DFT results

Q: What does ωB97M-V//PBE0-D3(BJ) in PySCF give for the gas-phase reaction CH3CHO → CH3 + HCO?
A: The ΔH_rxn at 298 K is 356.3 kJ/mol.